r2SCAN on HSE06 geometries predicts that the point defect W_Si in silicon (Si) (charge -1, spin 1/2, about D2d symmetry, nucleus: Si with 4 Si at 2.36 Å, 6.66 Å from the atom with the most spin, mean of 8 alike) (remark: the isotropic part lacks core polarization) has a ²⁹Si isotropic hf coupling (Axx + Ayy + Azz)/3 of 3.12 MHz and a ²⁹Si anisotropic hyperfine parameter b (with A∥ = a + 2b) of 0.05 MHz.
r2SCAN on HSE06 geometries gives O on C's site next to Ti on Si's site in 4H-SiC [P63mc] (4H polytype, charge -1, spin 1/2, on the hexagonal site of C and the quasi-cubic site of Si, about Cs symmetry, nucleus: Si with 4 C at 1.85 to 1.89 Å, 2.93 Å from the atom with the most spin, mean of 2 alike) (remark: the isotropic part lacks core polarization) a ²⁹Si isotropic hf coupling (Axx + Ayy + Azz)/3 of -22.6 MHz and a ²⁹Si anisotropic hyperfine parameter b (with A∥ = a + 2b) of -0.88 MHz.